Relaxed structures from a DFT study of Zr on Hf's site next to interstitial Cu in HfO2 (P21/c)

They can include metastable forms, forms that only their symmetry keeps from distorting, and reference structures, such as a clean host or a free molecule. Many lattices were held, and may come from another functional. Learned potentials proposed many of the starting structures, and made any amorphous part.

A supercell with the defect (1 Cu, 47 Hf, 96 O and 1 Zr atoms, net moment 1 μB), relaxed in HSE06:
145
Lattice="-4.2489 10.3633 -5.2169 4.2489 10.3633 5.2169 11.0918 -5.1816 -5.2374" pbc="T T T"
Hf 7.772 5.406 -8.962
O 6.217 6.511 -7.983
O 6.701 3.833 -7.757
O 6.645 9.025 -7.729
O 3.541 6.212 -7.16
O 8.46 0.852 -7.031
O 8.476 6.049 -7.039
O 8.475 11.228 -7.035
Hf 5.229 4.983 -6.826
Hf 5.077 10.142 -6.751
Hf 7.315 2.359 -6.313
Hf 7.323 7.571 -6.316
Hf 2.171 7.552 -6.248
O 3.971 3.396 -6.098
O 9.021 -1.717 -6.038
O 9.029 3.45 -6.04
O 9.033 8.644 -6.041
O -1.232 8.677 -6.009
O 3.9 8.668 -6.008
Cu 2.758 4.919 -5.932
O 10.864 -3.917 -5.368
O 5.752 6.441 -5.356
O 10.844 6.437 -5.352
O 10.843 11.623 -5.358
O 5.74 1.246 -5.341
O 10.844 1.252 -5.324
O 0.47 6.5 -5.293
O 0.629 11.63 -5.341
O 5.734 11.62 -5.337
O 6.23 3.928 -5.135
O 1.09 9.125 -5.11
O 6.23 9.113 -5.124
O 8.043 1.715 -4.425
O 8.052 6.907 -4.431
O -2.167 12.096 -4.429
O 2.93 12.102 -4.42
O 8.044 12.083 -4.427
O 2.884 7.035 -4.335
Hf 9.77 -2.371 -4.163
Hf 9.772 7.986 -4.155
Hf 9.767 13.162 -4.167
Hf 4.668 2.792 -4.141
Hf 9.762 2.801 -4.146
Hf -0.471 7.995 -4.12
Hf 4.647 8.006 -4.139
Hf -0.452 13.182 -4.146
Hf 4.651 13.173 -4.143
Hf 6.871 0.204 -3.697
Hf 11.984 0.217 -3.704
Zr 1.713 5.412 -3.663
Hf 6.874 5.404 -3.709
Hf 11.982 5.389 -3.716
Hf 1.757 10.587 -3.696
Hf 6.876 10.566 -3.715
Hf 11.98 10.586 -3.714
Hf 6.894 15.778 -3.746
O 8.587 -0.882 -3.421
O 3.485 4.299 -3.429
O 8.59 4.312 -3.427
O -1.625 9.525 -3.41
O 3.496 9.54 -3.422
O 8.597 9.489 -3.431
O 3.496 14.682 -3.404
O 8.615 14.679 -3.432
O 5.306 1.334 -2.735
O 10.416 1.335 -2.728
O 5.309 6.514 -2.738
O 10.419 6.514 -2.741
O 0.139 6.552 -2.666
O 0.191 11.71 -2.728
O 5.309 11.692 -2.729
O 10.41 11.698 -2.737
O 5.344 16.86 -2.724
O 5.775 -1.343 -2.497
O 0.637 3.838 -2.479
O 5.793 3.843 -2.518
O 10.895 3.844 -2.512
O 0.682 9.044 -2.493
O 5.785 9.023 -2.506
O 10.9 9.026 -2.518
O 0.675 14.218 -2.508
O 5.821 14.198 -2.489
O 2.505 0.882 -1.826
O 7.613 0.873 -1.819
O 2.505 6.061 -1.781
O 7.617 6.051 -1.823
O 12.732 6.053 -1.842
O 2.496 11.236 -1.807
O 7.609 11.189 -1.819
O 2.5 16.429 -1.812
Hf 4.216 -0.218 -1.528
Hf -0.901 4.974 -1.512
Hf 4.219 4.972 -1.543
Hf 9.331 4.966 -1.545
Hf 4.201 10.13 -1.533
Hf 9.343 10.133 -1.539
Hf -0.895 10.151 -1.523
Hf -0.889 15.335 -1.533
Hf 4.217 15.343 -1.511
Hf 1.33 2.381 -1.097
Hf 6.443 2.379 -1.093
Hf 11.549 2.371 -1.099
Hf 1.315 7.558 -1.075
Hf 6.444 7.556 -1.09
Hf 11.559 7.555 -1.115
Hf 6.413 12.64 -1.106
Hf 1.321 12.743 -1.093
Hf 1.329 17.929 -1.082
O 3.048 3.469 -0.813
O 8.163 3.464 -0.809
O 13.266 3.46 -0.827
O 3.041 8.637 -0.805
O 8.169 8.634 -0.808
O 3.018 13.832 -0.805
O 4.883 6.437 -0.119
O 9.998 6.437 -0.129
O 4.866 11.581 -0.119
O 0.237 3.928 0.12
O 5.362 3.933 0.098
O 10.472 3.929 0.099
O 0.234 9.103 0.117
O 5.359 9.089 0.107
O 10.473 9.098 0.102
O 5.282 14.208 0.111
O 0.237 14.295 0.109
O 0.23 19.482 0.099
O 12.324 6.882 0.732
O 2.062 6.907 0.812
O 7.197 6.893 0.793
O 2.049 12.079 0.794
O 7.189 12.072 0.775
O 2.026 17.303 0.826
Hf 3.788 7.982 1.079
Hf 8.908 7.985 1.083
Hf 3.75 13.163 1.093
Hf 6.017 5.399 1.522
Hf 6.006 10.568 1.521
O 2.613 4.314 1.803
O 2.614 9.492 1.799
O 7.723 9.483 1.802
O 2.602 14.688 1.807
O 4.443 6.516 2.489
O 4.443 11.691 2.483
O 4.919 9.028 2.713
Hf 3.354 10.149 3.683
